First-principles data

We ran r2SCAN on C substituting for N in LaN2 (space group I4/mmm) (2.5% C) (remark: doubtful: the cells may differ in a second way, such as a distortion that only some of them made, so their differences needn't come from the stated change) and found that its density of states within about 0.4 eV of the Fermi level is 0.526 states/eV per atom.
When a Cd dopant on a Pt site (10-fold site) in Pt₂Ge (space group P31m, trigonal) (1-in-18 replacement) is calculated with r2SCAN+SOC, the density of states within about 0.4 eV of the Fermi level is 0.188 states/eV per atom.
We ran PBEsol on SrY4Se5 (space group R-3m) and found that its density of states within about 0.4 eV of the Fermi level is 0.402 states/eV per atom.
When a neutral Yb-on-Zn antisite defect (site 1 of 3) in YbZn₁₁ (space group I4₁/amd, tetragonal) (24-atom supercell) is calculated with PBEsol, the density of states within about 0.4 eV of the Fermi level is 1.360 states/eV per atom.
When Ca substituting for K in K2AuBr4 (space group P4/mmm) (1 in 8) is calculated with WC, the density of states within about 0.4 eV of the Fermi level is 0.277 states/eV per atom.
We ran vdW-DF-cx on AuCuIn (space group I4mm, tetragonal) and found that its density of states within about 0.4 eV of the Fermi level is 0.308 states/eV per atom.
When Ag₃SnSb (space group P2₁/m, monoclinic) is calculated with PBEsol, the density of states within about 0.4 eV of the Fermi level is 0.376 states/eV per atom.
When a neutral H interstitial in LiTcF6 (space group Fm-3m) (32-atom cell) is calculated with r2SCAN+rVV10, the density of states within about 0.4 eV of the Fermi level is 0.969 states/eV per atom.